Calculated properties

Calculations on Y₃Mg₃Pt₂Al (space group P-62m) with DFT-r2SCAN yield a mean net atomic charge of Y from Bader analysis of 1.62 e, a mean net atomic charge of Mg from Bader analysis of 1.38 e, a mean net atomic charge of Pt from Bader analysis of -2.97 e and a mean net atomic charge of Al from Bader analysis of -3.06 e.
Calculations on LaNiC (space group P-1) with DFT-r2SCAN yield a mean net atomic charge of La from Bader analysis of 1.48 e, a mean net atomic charge of Ni from Bader analysis of -0.60 e and a mean net atomic charge of C from Bader analysis of -0.88 e.
With r2SCAN+rVV10, we obtain for BAsSe4 (space group I-4) a mean net atomic charge of B from Bader analysis of 0.85 e, a mean net atomic charge of As from Bader analysis of 0.57 e and a mean net atomic charge of Se from Bader analysis of -0.35 e.
Calculations on VWRu₂ (space group P4/mmm) with DFT-r2SCAN yield a mean net atomic charge of V from Bader analysis of 1.15 e, a mean net atomic charge of W from Bader analysis of 0.59 e and a mean net atomic charge of Ru from Bader analysis of -0.87 e.
With DFT-r2SCAN, we obtain for CoRh2Ir8 (space group C2/m) a mean net atomic charge of Co from Bader analysis of 0.59 e, a mean net atomic charge of Rh from Bader analysis of 0.10 e and a mean net atomic charge of Ir from Bader analysis of -0.10 e.
Calculations on Li2CuBr4 (space group C2/m) with r2SCAN+U yield a mean net atomic charge of Li from Bader analysis of 0.91 e, a mean net atomic charge of Cu from Bader analysis of 0.83 e and a mean net atomic charge of Br from Bader analysis of -0.66 e.
Calculations on Rb₂UHfO₆ (space group Fm-3m) with DFT-r2SCAN yield a mean net atomic charge of Rb from Bader analysis of 0.83 e, a mean net atomic charge of U from Bader analysis of 2.99 e, a mean net atomic charge of Hf from Bader analysis of 2.72 e and a mean net atomic charge of O from Bader analysis of -1.23 e.
With r2SCAN+rVV10, we obtain for Ra₃SeS₂ (space group P-3m1) a mean net atomic charge of Ra from Bader analysis of 1.49 e, a mean net atomic charge of Se from Bader analysis of -1.46 e and a mean net atomic charge of S from Bader analysis of -1.50 e.
Calculations on HfCo₄Sn (space group F-43m) with DFT-r2SCAN yield a mean net atomic charge of Hf from Bader analysis of 1.55 e, a mean net atomic charge of Co from Bader analysis of -0.38 e and a mean net atomic charge of Sn from Bader analysis of -0.04 e.
Calculations on SrThP₂S₈ (space group P4₂/mbc) with r2SCAN+rVV10 yield a mean net atomic charge of Sr from Bader analysis of 1.59 e, a mean net atomic charge of Th from Bader analysis of 2.40 e, a mean net atomic charge of P from Bader analysis of 1.64 e and a mean net atomic charge of S from Bader analysis of -0.91 e.
Calculations on Ti6WAl5 (space group Cmmm) with DFT-r2SCAN yield a mean net atomic charge of Ti from Bader analysis of 0.88 e, a mean net atomic charge of W from Bader analysis of -2.12 e and a mean net atomic charge of Al from Bader analysis of -0.64 e.
Calculations on MgHf₃Rh₄ (space group R-3m) with DFT-r2SCAN yield a mean net atomic charge of Mg from Bader analysis of 1.58 e, a mean net atomic charge of Hf from Bader analysis of 1.67 e and a mean net atomic charge of Rh from Bader analysis of -1.65 e.
With DFT-r2SCAN, we obtain for Y3Al4Sn2 (space group C2/m) a mean net atomic charge of Y from Bader analysis of 1.54 e and a mean net atomic charge of Sn from Bader analysis of -2.23 e.
Calculations on C₂H₈ClN₅O (space group P-1) with r2SCAN+rVV10 yield a mean net atomic charge of C from Bader analysis of 1.41 e, a mean net atomic charge of H from Bader analysis of 0.49 e, a mean net atomic charge of O from Bader analysis of -1.24 e, a mean net atomic charge of N from Bader analysis of -0.94 e and a mean net atomic charge of Cl from Bader analysis of -0.76 e.
Calculations on C₆H₅ClN₂O₂ (space group P-1) with r2SCAN+rVV10 yield a mean net atomic charge of C from Bader analysis of 0.18 e, a mean net atomic charge of H from Bader analysis of 0.26 e, a mean net atomic charge of O from Bader analysis of -0.54 e, a mean net atomic charge of N from Bader analysis of -0.51 e and a mean net atomic charge of Cl from Bader analysis of -0.22 e.
With DFT-r2SCAN, we obtain for SrPdCuSi2 (space group I-4m2) a mean net atomic charge of Sr from Bader analysis of 1.37 e, a mean net atomic charge of Pd from Bader analysis of -0.84 e, a mean net atomic charge of Cu from Bader analysis of -0.18 e and a mean net atomic charge of Si from Bader analysis of -0.17 e.
Calculations on Mg₂Pd₅Bi (space group I4/mmm) with DFT-r2SCAN yield a mean net atomic charge of Mg from Bader analysis of 1.58 e, a mean net atomic charge of Pd from Bader analysis of -0.75 e and a mean net atomic charge of Bi from Bader analysis of 0.59 e.
Calculations on BaPtCm₂O₅ (space group P4/mbm) with DFT-r2SCAN yield a mean net atomic charge of Ba from Bader analysis of 1.55 e, a mean net atomic charge of Pt from Bader analysis of 0.70 e, a ⟨q_Bader⟩(Cm) of 2.06 e and a mean net atomic charge of O from Bader analysis of -1.27 e.
Calculations on Ta2GaC (space group R-3m) with DFT-r2SCAN yield a mean net atomic charge of Ta from Bader analysis of 1.37 e, a mean net atomic charge of Ga from Bader analysis of -0.71 e and a mean net atomic charge of C from Bader analysis of -2.03 e.
With DFT-r2SCAN, we obtain for YNiIn5 (space group P4/mmm) a mean net atomic charge of Y from Bader analysis of 1.47 e, a mean net atomic charge of Ni from Bader analysis of -0.51 e and a mean net atomic charge of In from Bader analysis of -0.19 e.
Calculations on Rb₃Tb₂DyTe₆ (space group C2/m) with r2SCAN+rVV10 yield a mean net atomic charge of Rb from Bader analysis of 0.78 e, a mean net atomic charge of Tb from Bader analysis of 1.80 e, a mean net atomic charge of Dy from Bader analysis of 1.80 e and a mean net atomic charge of Te from Bader analysis of -1.29 e.
Calculations on Bi₂Cu₂ScO₄Te₂ (space group I4/mmm) with r2SCAN+rVV10 yield a mean net atomic charge of Bi from Bader analysis of 1.76 e, a mean net atomic charge of Cu from Bader analysis of 0.21 e, a mean net atomic charge of Sc from Bader analysis of 2.17 e, a mean net atomic charge of O from Bader analysis of -1.29 e and a mean net atomic charge of Te from Bader analysis of -0.47 e.
With DFT-r2SCAN, we obtain for Ba₂PdPt₄Sb₃ (space group P-4m2) a mean net atomic charge of Ba from Bader analysis of 1.32 e, a mean net atomic charge of Pd from Bader analysis of -0.20 e, a mean net atomic charge of Pt from Bader analysis of -0.88 e and a mean net atomic charge of Sb from Bader analysis of 0.36 e.
With DFT-r2SCAN, we obtain for Ca₆N₃H₂I (space group P-3m1) a mean net atomic charge of Ca from Bader analysis of 1.42 e, a mean net atomic charge of N from Bader analysis of -2.03 e, a mean net atomic charge of H from Bader analysis of -0.82 e and a mean net atomic charge of I from Bader analysis of -0.81 e.
With DFT-r2SCAN, we obtain for fcc Ce a mean net atomic charge of Ce from Bader analysis of 0.00 e.
With DFT-r2SCAN, we obtain for CaZnOS (space group P6₃mc) a mean net atomic charge of Ca from Bader analysis of 1.57 e, a mean net atomic charge of Zn from Bader analysis of 1.03 e, a mean net atomic charge of O from Bader analysis of -1.42 e and a mean net atomic charge of S from Bader analysis of -1.17 e.
With DFT-r2SCAN, we obtain for RuRhPt₂ (space group I-4m2) a mean net atomic charge of Ru from Bader analysis of 0.41 e, a mean net atomic charge of Rh from Bader analysis of 0.12 e and a mean net atomic charge of Pt from Bader analysis of -0.27 e.
With DFT-r2SCAN, we obtain for Mn₆Ge₅ (space group C2/m) a mean net atomic charge of Mn from Bader analysis of 0.48 e and a mean net atomic charge of Ge from Bader analysis of -0.58 e.
Calculations on Ag4Al3 (space group Cm) with DFT-r2SCAN yield a mean net atomic charge of Ag from Bader analysis of -0.54 e and a mean net atomic charge of Al from Bader analysis of 0.72 e.
With DFT-r2SCAN, we obtain for TiV₂Rh (space group F-43m) a mean net atomic charge of Ti from Bader analysis of 1.22 e, a mean net atomic charge of V from Bader analysis of 0.45 e and a mean net atomic charge of Rh from Bader analysis of -2.12 e.
Calculations on Y3Mn2Sn7 (space group Cmmm) with DFT-r2SCAN yield a mean net atomic charge of Y from Bader analysis of 1.63 e, a mean net atomic charge of Mn from Bader analysis of 0.09 e and a mean net atomic charge of Sn from Bader analysis of -0.72 e.
Calculations on Cu2AuAl (space group Pmmn) with DFT-r2SCAN yield a mean net atomic charge of Cu from Bader analysis of -0.14 e, a mean net atomic charge of Au from Bader analysis of -1.46 e and a mean net atomic charge of Al from Bader analysis of 1.75 e.